First-principles data

## amorphous Si3N4 with 4.3 NH2 and 4.3 NH per nm², etch step (*N)3Si(NH2) + H2O(g) → (*N)3Si(OH) + NH3(g) (H2O replacing NH2), at the Si that starts bonded to N at 1.73, N at 1.73, N at 1.79 and N at 1.79 Å, whose 1.73 Å bond breaks, 1.16 nm² cell
rev-vdW-DF2//r2SCAN+rVV10 results
remark: r2SCAN+rVV10 missed its lab check on barriers; its edge-sharing tetrahedra may be unusually reactive; one patch of a glass that a learned potential made; one site of one small amorphous model; the surface is metastable, as it has a lower form
activation barrier (from the adsorbed state): 1.28 eV
transition-state energy (relative to the separated reactants): 0.56 eV
reverse barrier (from the adsorbed products): 1.40 eV

## amorphous Si2N2O surface terminated with 1.7 NH2, 3.4 OH and 3.4 NH groups per nm², reaction N-H* + PH2(tBu) → N-PH(tBu)* + H2 (PH2(tBu) = (tert-butyl)phosphine), supercell area of 1.18 nm²
optB88-vdW//r2SCAN+rVV10 results
remark: r2SCAN+rVV10 missed its lab check on barriers; its edge-sharing tetrahedra may be unusually reactive; one patch of a glass that a learned potential made; the slab has a lower form
activation barrier (from the adsorbed state): 2.30 eV
transition-state energy (relative to the separated reactants): 1.65 eV

## Cl/Si(110), reaction SiH3(g) + Cl* → SiH3Cl(g) (abstraction by a radical) at a surface Si atom, surface supercell of 1.25 nm²
rev-vdW-DF2//r2SCAN+rVV10 results
remark: r2SCAN+rVV10 missed its lab check on barriers; a barrierless path may exist; includes the strain of a crowded layer
activation barrier (from the adsorbed state): -0.02 eV
transition-state energy (relative to the separated reactants): -0.20 eV
reverse barrier (from the adsorbed products): 1.18 eV
overall barrier (largest rise from any state to a later one, desorption included): 0.29 eV

## H-covered 4H-SiC(0001) with bilayer steps, apart from the reacting sites, reaction SiHCl(g) → SiHCl* (addition to dangling bonds; the Si atom bridges the two sites) at an atom of a step's edge and the lower terrace's nearest (bare C and bare Si), surface supercell of 2.62 nm²
r2SCAN+rVV10 results
remark: this method missed its lab check on barriers; no saddle was found
activation barrier (from the start of the path): 0.00 eV